Relaxed structures from a DFT study of Be on Si's site next to Ti on Si's site in SiC (P63mc)

They can include metastable forms and reference structures, such as a clean host or a free molecule. Learned potentials proposed many of the starting structures, and made any amorphous part.

A periodic cell (BeC80Si78Ti, charge -2), relaxed in HSE06:
160
Lattice="-6.1558 10.6622 0 7.6948 -2.6655 -10.0772 -12.3116 -5.3311 0" pbc="T T T"
Si -6.156 -5.33 -10.075
Si 7.682 -2.664 -10.076
Si 4.616 2.654 -10.076
C -6.155 -5.329 -8.186
C -3.079 -5.33 -8.188
C -7.692 -2.67 -8.185
C -4.616 -2.666 -8.188
C -1.538 -2.665 -8.186
C 1.539 -2.664 -8.19
C 4.617 -2.66 -8.187
C -9.233 0 -8.192
C -6.156 -0.003 -8.195
C -3.073 -0.002 -8.193
C 0.002 0 -8.189
C 3.079 -0.001 -8.188
C -10.776 2.668 -8.186
C -7.698 2.666 -8.195
C -4.613 2.667 -8.154
C -1.523 2.663 -8.183
C 1.545 2.664 -8.188
C -6.156 5.335 -8.193
C -3.073 5.345 -8.184
C 0.002 5.332 -8.19
Si 0 -3.555 -7.556
Si -7.691 -0.888 -7.559
Si -4.614 -0.886 -7.556
Si -1.539 -0.888 -7.556
Si 1.538 -0.89 -7.559
Si -9.232 1.779 -7.56
Si -6.148 1.781 -7.568
Si -3.075 1.783 -7.568
Si 0.002 1.778 -7.556
Si 3.08 1.776 -7.555
Si -7.692 4.443 -7.556
Si -4.611 4.441 -7.568
Si -1.541 4.441 -7.563
Si 1.539 4.443 -7.56
Si -3.077 7.109 -7.557
Si -0.002 7.108 -7.557
Si -4.617 -6.215 -7.542
Si -6.15 -3.556 -7.541
Si -3.078 -3.554 -7.545
Si 4.621 -0.886 -7.548
C -7.692 -6.217 -5.659
C -9.233 -3.555 -5.663
C -6.153 -3.557 -5.652
C -3.079 -3.555 -5.66
C -10.772 -0.889 -5.663
C -7.695 -0.888 -5.668
C -4.617 -0.888 -5.67
C -1.539 -0.889 -5.662
C 1.536 -0.89 -5.665
C -12.312 1.777 -5.664
C -9.233 1.776 -5.668
C -6.161 1.774 -5.665
C -3.071 1.775 -5.662
C 0.005 1.775 -5.659
C -10.775 4.447 -5.652
C -7.695 4.442 -5.67
C -4.616 4.448 -5.663
C -1.537 4.443 -5.662
C -6.157 7.108 -5.662
C -3.08 7.111 -5.662
Si -4.617 2.665 -5.051
Si -6.148 -5.326 -4.969
Si -10.769 -2.667 -5.036
Si -7.687 -2.665 -5.037
Si -4.614 -2.67 -4.99
Si -1.547 -2.67 -5.031
Si -9.23 0.002 -5.04
Si -6.152 -0.002 -5.036
Si -3.082 -0.002 -5.036
Si -0.003 -0.003 -5.037
Si 3.078 -0.004 -5.039
Si -10.769 2.672 -5.038
Si -7.694 2.67 -5.037
Si -1.538 2.664 -5.04
Si -9.237 5.335 -4.99
Si -6.16 5.328 -5.036
Si -3.08 5.331 -5.041
Si 0 5.333 -5.039
Si -4.621 7.995 -5.038
Si -1.542 8 -5.038
C -9.254 -5.332 -3.158
C -7.696 -2.658 -3.16
C -4.616 -2.652 -3.15
C -9.233 0 -3.153
C -13.861 2.649 -3.157
C -10.766 2.661 -3.161
C -4.618 2.663 -3.155
C -9.222 5.325 -3.151
C -3.078 5.325 -3.151
C -10.773 -2.665 -3.147
C -12.309 0 -3.149
C -6.162 -0.001 -3.149
C -3.075 0.003 -3.148
C -0.008 -0.001 -3.149
C -7.697 2.661 -3.149
C -1.537 2.668 -3.149
C -12.337 5.317 -3.108
C -6.151 5.333 -3.148
C -7.698 7.995 -3.147
C -4.621 7.995 -3.149
Si -10.78 -4.446 -2.519
Si -7.695 -4.442 -2.544
Si -12.31 -1.775 -2.518
Si -9.225 -1.777 -2.52
Si -6.123 -1.803 -2.532
Si -3.111 -1.801 -2.528
Si -13.854 0.884 -2.52
Si -10.767 0.896 -2.521
Si -7.691 0.89 -2.524
Si -4.62 0.882 -2.526
Si -1.547 0.887 -2.52
Si -3.082 3.55 -2.523
Si -15.389 3.555 -2.527
Si -12.31 3.554 -2.543
Si -9.239 3.596 -2.533
Si -6.161 3.555 -2.527
Be -10.752 6.231 -2.532
Si -7.732 6.203 -2.529
Si -4.62 6.215 -2.522
Si -6.168 8.879 -2.52
C -12.304 3.41 -0.675
C -13.973 6.297 -0.675
C -10.8 -4.442 -0.623
C -12.314 -1.777 -0.624
C -9.244 -1.759 -0.624
C -6.155 -1.774 -0.627
C -13.861 0.865 -0.624
C -10.761 0.871 -0.624
C -7.694 0.89 -0.624
C -4.619 0.889 -0.626
C -1.544 0.896 -0.623
C -3.082 3.546 -0.625
C -15.388 3.554 -0.629
C -9.229 3.554 -0.627
C -6.152 3.554 -0.626
C -7.669 6.219 -0.624
C -4.608 6.218 -0.624
C -10.663 6.282 -0.619
C -9.222 8.908 -0.624
C -6.155 8.887 -0.623
Ti -12.276 5.352 -0.16
Si -10.774 -2.664 0
Si -7.705 -2.646 -0.011
Si -12.309 -0.001 0.001
Si -9.232 0.001 0.001
Si -6.156 -0.006 -0.007
Si -3.078 0.003 -0.003
Si -13.849 2.646 -0.009
Si -10.759 2.648 -0.011
Si -7.698 2.669 -0.007
Si -4.62 2.661 -0.002
Si -15.407 5.341 -0.009
Si -9.227 5.347 -0.015
Si -6.15 5.333 -0.005
Si -10.756 7.993 -0.015
Si -7.699 7.994 -0.01
Si -4.615 7.997 -0.006

A periodic cell (BeC80Si78Ti, charge -1, net moment 1 μB), relaxed in HSE06:
160
Lattice="-6.1558 10.6622 0 7.6948 -2.6655 -10.0772 -12.3116 -5.3311 0" pbc="T T T"
Si 4.618 -2.656 -10.074
Si 7.684 -2.665 -10.075
C -6.155 -5.331 -8.188
C -3.079 -5.332 -8.189
C -7.694 -2.669 -8.187
C -4.616 -2.667 -8.188
C -1.537 -2.665 -8.187
C 1.538 -2.664 -8.188
C 4.617 -2.66 -8.186
C -9.233 -0.001 -8.191
C -6.157 -0.003 -8.194
C -3.074 -0.001 -8.193
C 0.002 0.001 -8.189
C 3.079 -0.001 -8.187
C -10.775 2.667 -8.186
C -7.698 2.665 -8.193
C -1.528 2.665 -8.187
C 1.544 2.664 -8.188
C -6.157 5.335 -8.189
C -3.074 5.341 -8.19
C 0.002 5.331 -8.188
C -4.613 2.668 -8.142
Si -6.155 -3.558 -7.552
Si -3.075 -3.557 -7.555
Si 0 -3.554 -7.555
Si -7.693 -0.889 -7.56
Si -4.615 -0.886 -7.566
Si -1.538 -0.888 -7.557
Si 1.538 -0.889 -7.558
Si -9.233 1.778 -7.559
Si -6.152 1.779 -7.564
Si -3.073 1.781 -7.563
Si 0.002 1.778 -7.557
Si 3.079 1.776 -7.556
Si -7.694 4.442 -7.556
Si -4.612 4.445 -7.562
Si -1.54 4.442 -7.562
Si 1.54 4.442 -7.558
Si -3.077 7.109 -7.558
Si -0.001 7.108 -7.556
Si -4.618 -6.217 -7.547
Si 4.62 -0.886 -7.549
C -7.692 -6.217 -5.66
C -9.233 -3.555 -5.662
C -6.157 -3.561 -5.659
C -3.075 -3.559 -5.664
C -10.772 -0.889 -5.663
C -7.695 -0.889 -5.667
C -4.616 -0.885 -5.67
C -1.539 -0.89 -5.662
C 1.537 -0.89 -5.665
C -12.313 1.776 -5.663
C -9.233 1.775 -5.667
C -6.16 1.773 -5.663
C -3.071 1.773 -5.66
C 0.004 1.776 -5.66
C -10.774 4.444 -5.656
C -7.694 4.442 -5.669
C -4.616 4.448 -5.661
C -1.539 4.442 -5.663
C -6.157 7.108 -5.661
C -3.08 7.109 -5.664
Si -4.615 -2.679 -5.053
Si -6.148 -5.332 -4.987
Si -10.77 -2.667 -5.038
Si -7.692 -2.664 -5.041
Si -1.542 -2.668 -5.035
Si -9.233 0.001 -5.041
Si -6.157 -0.001 -5.04
Si -3.076 -0.001 -5.038
Si -0.001 -0.002 -5.038
Si 3.078 -0.004 -5.039
Si -10.77 2.668 -5.041
Si -7.695 2.668 -5.038
Si -4.617 2.665 -5.049
Si -1.537 2.665 -5.04
Si -9.237 5.328 -5.003
Si -6.159 5.329 -5.035
Si -3.079 5.331 -5.04
Si -0.001 5.332 -5.039
Si -4.619 7.995 -5.039
Si -1.542 7.998 -5.041
C -9.249 -5.332 -3.157
C -7.702 -2.66 -3.159
C -4.616 -2.516 -3.198
C -9.235 0 -3.152
C -13.859 2.654 -3.158
C -10.766 2.662 -3.161
C -7.695 2.663 -3.15
C -4.617 2.663 -3.154
C -9.225 5.331 -3.155
C -3.077 5.327 -3.15
C -10.775 -2.666 -3.148
C -12.31 0 -3.149
C -6.161 0.004 -3.15
C -3.075 0.006 -3.149
C -0.005 -0.002 -3.149
C -1.538 2.668 -3.149
C -12.325 5.33 -3.117
C -6.152 5.333 -3.148
C -7.691 7.993 -3.147
C -4.618 7.995 -3.15
Si -10.778 -4.445 -2.519
Si -7.698 -4.442 -2.538
Si -12.311 -1.775 -2.518
Si -9.236 -1.776 -2.518
Si -6.175 -1.781 -2.508
Si -3.058 -1.781 -2.502
Si -13.853 0.885 -2.52
Si -10.77 0.894 -2.521
Si -7.7 0.894 -2.519
Si -4.619 0.886 -2.52
Si -1.538 0.892 -2.517
Si -12.311 3.549 -2.542
Si -15.389 3.555 -2.525
Si -9.237 3.584 -2.531
Si -6.158 3.556 -2.524
Si -3.081 3.551 -2.521
Be -10.752 6.011 -2.457
Si -7.722 6.204 -2.523
Si -4.618 6.216 -2.521
Si -6.156 8.881 -2.519
C -12.308 3.424 -0.672
C -13.968 6.29 -0.669
C -10.661 6.287 -0.657
C -10.799 -4.443 -0.624
C -12.314 -1.776 -0.624
C -9.245 -1.76 -0.623
C -6.16 -1.774 -0.621
C -13.86 0.867 -0.624
C -10.763 0.875 -0.625
C -7.695 0.891 -0.623
C -4.619 0.888 -0.624
C -1.543 0.896 -0.623
C -3.082 3.547 -0.625
C -15.39 3.554 -0.629
C -9.229 3.557 -0.628
C -6.153 3.553 -0.625
C -7.667 6.22 -0.623
C -4.609 6.218 -0.624
C -9.218 8.908 -0.617
C -6.154 8.887 -0.623
Ti -12.286 5.353 -0.125
Si -13.851 -2.663 0.001
Si -10.776 -2.665 0
Si -7.711 -2.648 -0.002
Si -12.31 -0.001 -0.002
Si -9.234 0.002 0.001
Si -6.158 0.001 -0.001
Si -13.854 2.646 -0.009
Si -10.76 2.65 -0.01
Si -7.696 2.67 -0.005
Si -4.62 2.663 0
Si -15.411 5.337 -0.006
Si -9.219 5.349 -0.014
Si -6.147 5.332 -0.003
Si -3.08 5.321 0
Si -10.757 7.996 -0.016
Si -7.691 7.994 -0.001
Si -4.615 7.996 -0.004

A periodic cell (BeC80Si78Ti, net moment 2 μB), relaxed in HSE06:
160
Lattice="-6.1558 10.6622 0 7.6948 -2.6655 -10.0772 -12.3116 -5.3311 0" pbc="T T T"
Si -0.013 -5.315 -10.075
Si -1.538 -2.665 -10.075
Si 7.687 -2.662 -10.075
Si 4.623 -2.647 -10.073
Si -3.07 -0.019 -10.076
Si 1.559 2.664 -10.074
Si 4.618 2.655 -10.076
Si 0.012 5.338 -10.072
C -6.156 -5.33 -8.189
C -3.08 -5.331 -8.188
C -7.693 -2.668 -8.186
C -4.617 -2.667 -8.188
C -1.537 -2.665 -8.187
C 1.539 -2.665 -8.189
C 4.618 -2.66 -8.186
C -9.232 0 -8.19
C -6.156 -0.003 -8.192
C -3.075 -0.003 -8.188
C 0.002 0 -8.188
C 3.078 -0.001 -8.188
C -10.774 2.667 -8.186
C -7.697 2.666 -8.192
C -4.609 2.669 -8.167
C -1.529 2.666 -8.193
C 1.545 2.665 -8.186
C -6.157 5.334 -8.188
C -3.072 5.338 -8.194
C 0.004 5.333 -8.187
Si -4.621 -6.218 -7.555
Si -6.155 -3.557 -7.554
Si -3.076 -3.553 -7.56
Si 0 -3.553 -7.556
Si -7.694 -0.89 -7.559
Si -4.617 -0.89 -7.561
Si -1.537 -0.889 -7.556
Si 1.54 -0.889 -7.557
Si 4.619 -0.886 -7.552
Si -9.234 1.777 -7.559
Si -6.151 1.779 -7.57
Si -3.073 1.778 -7.565
Si 0.006 1.777 -7.557
Si 3.081 1.775 -7.554
Si -7.696 4.443 -7.561
Si -4.614 4.445 -7.565
Si -1.536 4.444 -7.561
Si 1.542 4.442 -7.556
Si -3.076 7.112 -7.558
Si 0 7.11 -7.556
C -7.694 -6.219 -5.661
C -9.233 -3.555 -5.662
C -6.157 -3.56 -5.659
C -3.076 -3.553 -5.667
C -10.772 -0.889 -5.662
C -7.695 -0.889 -5.666
C -4.617 -0.888 -5.663
C -1.539 -0.89 -5.662
C 1.537 -0.89 -5.665
C -12.312 1.777 -5.663
C -9.233 1.776 -5.666
C -6.159 1.775 -5.666
C -3.073 1.774 -5.664
C 0.002 1.777 -5.663
C -10.779 4.443 -5.659
C -7.695 4.442 -5.663
C -4.617 4.447 -5.665
C -1.539 4.442 -5.666
C -6.157 7.109 -5.662
C -3.08 7.107 -5.666
Si -6.156 -5.331 -5.005
Si -7.693 -2.664 -5.043
Si -4.618 -2.682 -5.045
Si -1.539 -2.666 -5.037
Si -9.233 0 -5.041
Si -6.157 -0.002 -5.041
Si -3.077 -0.002 -5.039
Si 0 0 -5.039
Si 3.076 -0.003 -5.042
Si -10.77 2.665 -5.043
Si -7.696 2.665 -5.041
Si -4.617 2.665 -5.048
Si -1.538 2.665 -5.041
Si 1.54 2.665 -5.038
Si -9.248 5.338 -5.045
Si -6.156 5.332 -5.039
Si -3.079 5.331 -5.042
Si 0 5.331 -5.04
Si -4.617 7.996 -5.04
Si -1.542 7.997 -5.043
C -9.246 -5.334 -3.157
C -7.699 -2.661 -3.158
C -4.606 -2.579 -3.174
C -12.312 -0.001 -3.15
C -9.235 -0.001 -3.151
C -6.156 0 -3.151
C -3.075 0.005 -3.15
C -0.002 0.001 -3.15
C -13.859 2.655 -3.158
C -10.771 2.659 -3.158
C -7.694 2.665 -3.151
C -4.619 2.663 -3.155
C -1.539 2.667 -3.151
C -9.153 5.297 -3.175
C -6.15 5.331 -3.15
C -3.078 5.327 -3.153
C -4.616 7.996 -3.15
C -10.774 -2.666 -3.149
C -12.32 5.326 -3.127
C -7.687 8.001 -3.147
Si -10.777 -4.443 -2.519
Si -7.706 -4.439 -2.541
Si -12.312 -1.777 -2.519
Si -9.237 -1.777 -2.519
Si -6.168 -1.788 -2.509
Si -3.062 -1.78 -2.506
Si -13.853 0.884 -2.52
Si -10.774 0.886 -2.52
Si -7.7 0.885 -2.516
Si -4.617 0.887 -2.519
Si -1.537 0.892 -2.518
Si -12.313 3.542 -2.542
Si -9.249 3.549 -2.509
Si -15.389 3.554 -2.524
Si -6.156 3.555 -2.519
Si -3.08 3.551 -2.521
Be -10.883 6.155 -2.467
Si -7.689 6.234 -2.506
Si -4.611 6.22 -2.518
Si -6.15 8.889 -2.518
C -12.315 3.437 -0.666
C -13.953 6.275 -0.666
C -10.6 6.319 -0.714
C -10.793 -4.442 -0.624
C -12.312 -1.776 -0.625
C -9.241 -1.765 -0.624
C -6.157 -1.776 -0.621
C -13.859 0.869 -0.625
C -10.765 0.877 -0.624
C -7.694 0.889 -0.623
C -4.618 0.889 -0.624
C -1.539 0.898 -0.624
C -3.081 3.548 -0.625
C -15.39 3.553 -0.627
C -9.232 3.553 -0.621
C -6.153 3.554 -0.624
C -7.655 6.227 -0.62
C -4.606 6.219 -0.624
C -9.208 8.915 -0.62
C -6.15 8.889 -0.623
Ti -12.265 5.357 -0.147
Si -13.85 -2.661 0
Si -10.776 -2.665 -0.001
Si -12.311 -0.002 -0.002
Si -6.156 0.003 0.001
Si -13.861 2.644 -0.004
Si -7.69 2.665 0.001
Si -4.617 2.663 0.001
Si -15.413 5.332 -0.003
Si -9.191 5.338 -0.01
Si -10.746 8.03 -0.01
Si -4.615 7.996 -0.001

A periodic cell (BeC80Si78Ti, charge -1, net moment 1 μB), relaxed in HSE06:
160
Lattice="-6.1558 10.6622 0 7.6948 -2.6655 -10.0772 -12.3116 -5.3311 0" pbc="T T T"
C -6.155 -5.328 -8.19
C -3.078 -5.329 -8.19
C -7.692 -2.668 -8.187
C -4.616 -2.664 -8.191
C -1.536 -2.664 -8.188
C 1.541 -2.665 -8.191
C 4.619 -2.66 -8.188
C -9.232 0.001 -8.192
C -6.156 -0.003 -8.195
C -3.073 -0.002 -8.191
C 0.003 0 -8.189
C 3.08 0 -8.189
C -10.774 2.668 -8.188
C -7.697 2.666 -8.196
C -1.526 2.664 -8.191
C 1.546 2.665 -8.188
C -6.154 5.335 -8.194
C -3.072 5.341 -8.19
C 0.003 5.333 -8.189
C -4.611 2.667 -8.144
Si -4.62 -6.216 -7.555
Si 0.002 -3.553 -7.559
Si -3.078 -3.55 -7.557
Si -7.692 -0.888 -7.56
Si -4.615 -0.886 -7.558
Si -1.537 -0.888 -7.557
Si 1.54 -0.89 -7.56
Si 4.621 -0.886 -7.552
Si -9.233 1.779 -7.562
Si -6.151 1.779 -7.566
Si -3.072 1.781 -7.563
Si 0.004 1.779 -7.558
Si 3.081 1.776 -7.556
Si -7.691 4.444 -7.567
Si -4.61 4.445 -7.565
Si -1.539 4.442 -7.563
Si 1.541 4.444 -7.56
Si -3.075 7.11 -7.56
Si -0.001 7.11 -7.558
Si -6.152 -3.555 -7.548
C -7.691 -6.216 -5.662
C -9.232 -3.554 -5.664
C -6.153 -3.555 -5.657
C -3.08 -3.548 -5.666
C -10.771 -0.888 -5.664
C -7.694 -0.887 -5.668
C -4.616 -0.887 -5.67
C -1.538 -0.889 -5.662
C 1.537 -0.889 -5.667
C -12.311 1.778 -5.664
C -9.233 1.777 -5.669
C -6.16 1.775 -5.665
C -3.07 1.775 -5.662
C 0.004 1.777 -5.662
C -10.778 4.446 -5.661
C -7.69 4.441 -5.671
C -4.616 4.45 -5.663
C -1.537 4.443 -5.665
C -6.156 7.11 -5.664
C -3.079 7.11 -5.665
Si -4.616 2.666 -5.05
Si -9.243 5.34 -5.055
Si -6.152 -5.323 -4.988
Si -10.769 -2.666 -5.039
Si -7.689 -2.664 -5.042
Si -4.62 -2.666 -5.004
Si -1.542 -2.666 -5.036
Si -9.23 0 -5.042
Si -6.152 -0.001 -5.04
Si -3.08 -0.001 -5.037
Si -0.001 0 -5.04
Si 3.078 -0.002 -5.042
Si -10.769 2.668 -5.043
Si -7.695 2.665 -5.041
Si -1.537 2.665 -5.04
Si -6.155 5.334 -5.04
Si -3.077 5.333 -5.042
Si 0.001 5.332 -5.041
Si -4.617 7.997 -5.04
Si -1.541 8 -5.041
C -9.247 -5.333 -3.16
C -7.694 -2.658 -3.162
C -4.611 -2.658 -3.156
C -12.31 -0.001 -3.151
C -9.233 0 -3.154
C -6.157 0.001 -3.152
C -0.004 0.002 -3.152
C -13.857 2.654 -3.158
C -10.77 2.658 -3.161
C -7.691 2.66 -3.151
C -4.617 2.665 -3.156
C -1.536 2.668 -3.15
C -9.102 5.258 -3.2
C -6.147 5.332 -3.151
C -3.076 5.327 -3.153
C -4.618 7.997 -3.151
C -10.771 -2.664 -3.15
C -3.074 0.003 -3.15
C -12.318 5.321 -3.119
C -7.695 8.003 -3.149
Si -10.776 -4.443 -2.521
Si -7.698 -4.439 -2.544
Si -12.31 -1.777 -2.52
Si -9.227 -1.777 -2.522
Si -6.131 -1.795 -2.532
Si -3.104 -1.792 -2.524
Si -13.852 0.886 -2.521
Si -10.771 0.887 -2.521
Si -7.691 0.882 -2.521
Si -4.616 0.885 -2.525
Si -1.544 0.889 -2.521
Si -9.245 3.54 -2.51
Si -15.387 3.555 -2.527
Si -12.311 3.552 -2.54
Si -6.156 3.554 -2.521
Si -3.079 3.551 -2.523
Si -7.686 6.239 -2.504
Si -4.61 6.221 -2.52
Be -10.942 6.343 -2.459
Si -6.159 8.889 -2.52
C -12.307 3.418 -0.671
C -13.96 6.288 -0.674
C -10.656 6.282 -0.659
C -10.795 -4.442 -0.625
C -12.312 -1.776 -0.626
C -9.24 -1.761 -0.626
C -6.151 -1.775 -0.629
C -13.86 0.866 -0.626
C -10.761 0.872 -0.625
C -7.692 0.888 -0.625
C -4.618 0.89 -0.627
C -1.542 0.897 -0.625
C -3.081 3.548 -0.626
C -15.388 3.554 -0.63
C -9.23 3.55 -0.623
C -6.152 3.555 -0.625
C -7.666 6.223 -0.619
C -4.607 6.219 -0.625
C -9.218 8.909 -0.624
C -6.153 8.888 -0.625
Ti -12.279 5.343 -0.126
Si -10.773 -2.664 -0.004
Si -7.701 -2.647 -0.012
Si -12.31 -0.002 -0.002
Si -9.23 0 -0.001
Si -6.153 -0.004 -0.007
Si -3.075 0.008 -0.003
Si -0.01 0.003 -0.001
Si -13.854 2.644 -0.008
Si -10.763 2.644 -0.004
Si -7.692 2.665 -0.002
Si -4.617 2.661 -0.002
Si -1.538 2.668 -0.001
Si -15.407 5.338 -0.01
Si -9.224 5.345 -0.017
Si -6.144 5.332 0
Si -3.078 5.32 0
Si -10.748 8.001 -0.016
Si -7.694 8.002 -0.003
Si -4.614 7.998 -0.005

A periodic cell (BeC80Si78Ti, charge -2), relaxed in HSE06:
160
Lattice="-6.1558 10.6622 0 7.6948 -2.6655 -10.0772 -12.3116 -5.3311 0" pbc="T T T"
Si -6.156 -5.33 -10.075
C -6.155 -5.329 -8.187
C -3.079 -5.33 -8.188
C -7.692 -2.669 -8.186
C -4.616 -2.666 -8.188
C -1.538 -2.665 -8.187
C 1.539 -2.664 -8.191
C 4.617 -2.66 -8.188
C -9.233 0 -8.193
C -6.156 -0.003 -8.196
C -3.073 -0.002 -8.194
C 0.002 0 -8.19
C 3.079 -0.001 -8.189
C -10.776 2.668 -8.186
C -7.698 2.666 -8.196
C -4.613 2.667 -8.154
C -1.523 2.663 -8.184
C 1.545 2.664 -8.189
C -6.156 5.336 -8.194
C -3.073 5.345 -8.185
C 0.002 5.332 -8.191
Si 0 -3.555 -7.557
Si -7.691 -0.888 -7.56
Si -4.614 -0.886 -7.557
Si -1.539 -0.888 -7.557
Si 1.538 -0.89 -7.56
Si -9.232 1.779 -7.56
Si -6.148 1.781 -7.569
Si -3.075 1.783 -7.568
Si 0.002 1.778 -7.557
Si 3.08 1.776 -7.556
Si -7.692 4.443 -7.557
Si -4.611 4.441 -7.569
Si -1.541 4.441 -7.564
Si 1.539 4.443 -7.561
Si -3.077 7.109 -7.557
Si -0.002 7.108 -7.558
Si -4.617 -6.215 -7.542
Si -6.15 -3.556 -7.541
Si -3.078 -3.554 -7.546
Si 4.621 -0.886 -7.548
C -7.692 -6.217 -5.66
C -9.233 -3.555 -5.663
C -6.153 -3.557 -5.652
C -3.079 -3.555 -5.66
C -10.772 -0.889 -5.664
C -7.695 -0.888 -5.669
C -4.617 -0.888 -5.671
C -1.539 -0.889 -5.662
C 1.536 -0.89 -5.666
C -12.312 1.777 -5.664
C -9.233 1.776 -5.669
C -6.161 1.774 -5.666
C -3.071 1.775 -5.663
C 0.005 1.776 -5.659
C -10.775 4.447 -5.653
C -7.695 4.442 -5.671
C -4.616 4.448 -5.664
C -1.537 4.443 -5.663
C -6.157 7.109 -5.662
C -3.08 7.111 -5.663
Si -4.617 2.665 -5.051
Si -6.148 -5.326 -4.97
Si -10.769 -2.667 -5.037
Si -7.687 -2.665 -5.038
Si -4.614 -2.67 -4.99
Si -1.547 -2.67 -5.032
Si -9.23 0.002 -5.041
Si -6.152 -0.002 -5.037
Si -3.082 -0.002 -5.036
Si -0.003 -0.003 -5.038
Si 3.078 -0.004 -5.039
Si -10.769 2.672 -5.039
Si -7.694 2.67 -5.037
Si -1.538 2.664 -5.041
Si -9.237 5.335 -4.991
Si -6.16 5.328 -5.036
Si -3.08 5.331 -5.042
Si 0 5.333 -5.039
Si -4.621 7.995 -5.038
Si -1.542 8 -5.039
C -9.254 -5.332 -3.158
C -7.696 -2.658 -3.161
C -4.616 -2.652 -3.151
C -9.233 0 -3.154
C -13.861 2.649 -3.158
C -10.766 2.661 -3.162
C -4.618 2.663 -3.156
C -9.222 5.325 -3.151
C -3.078 5.325 -3.151
C -10.773 -2.665 -3.148
C -12.309 0 -3.149
C -6.162 -0.001 -3.149
C -3.075 0.003 -3.149
C -0.008 -0.001 -3.149
C -7.697 2.661 -3.149
C -1.537 2.668 -3.149
C -12.337 5.317 -3.109
C -6.151 5.333 -3.149
C -7.698 7.995 -3.148
C -4.621 7.995 -3.149
Si -10.78 -4.446 -2.52
Si -7.695 -4.442 -2.544
Si -12.31 -1.775 -2.519
Si -9.225 -1.776 -2.521
Si -6.123 -1.803 -2.533
Si -3.111 -1.801 -2.529
Si -13.854 0.884 -2.52
Si -10.767 0.896 -2.521
Si -7.691 0.89 -2.524
Si -4.62 0.882 -2.527
Si -1.547 0.887 -2.521
Si -3.082 3.55 -2.523
Si -15.389 3.555 -2.527
Si -12.31 3.554 -2.544
Si -9.239 3.596 -2.533
Si -6.161 3.555 -2.527
Be -10.752 6.232 -2.533
Si -7.732 6.203 -2.529
Si -4.62 6.215 -2.523
Si -6.168 8.879 -2.521
C -12.304 3.41 -0.675
C -13.973 6.297 -0.675
C -10.8 -4.442 -0.624
C -12.314 -1.777 -0.624
C -9.244 -1.759 -0.625
C -6.155 -1.774 -0.627
C -13.861 0.865 -0.624
C -10.761 0.871 -0.625
C -7.694 0.89 -0.625
C -4.619 0.889 -0.627
C -1.544 0.896 -0.624
C -3.082 3.546 -0.625
C -15.388 3.554 -0.63
C -9.229 3.554 -0.627
C -6.152 3.554 -0.627
C -7.669 6.219 -0.625
C -4.608 6.218 -0.625
C -10.663 6.282 -0.62
C -9.222 8.908 -0.625
C -6.155 8.887 -0.624
Ti -12.276 5.352 -0.161
Si -10.774 -2.664 0
Si -7.705 -2.646 -0.012
Si -12.309 -0.001 0
Si -9.232 0.001 0
Si -6.156 -0.006 -0.008
Si -3.078 0.003 -0.004
Si -0.013 0.001 0
Si -13.849 2.646 -0.01
Si -10.759 2.648 -0.012
Si -7.698 2.669 -0.008
Si -4.62 2.661 -0.003
Si -15.407 5.341 -0.01
Si -9.227 5.347 -0.015
Si -6.151 5.333 -0.006
Si -3.079 5.32 0.001
Si -10.756 7.993 -0.016
Si -7.699 7.994 -0.01
Si -4.615 7.997 -0.006
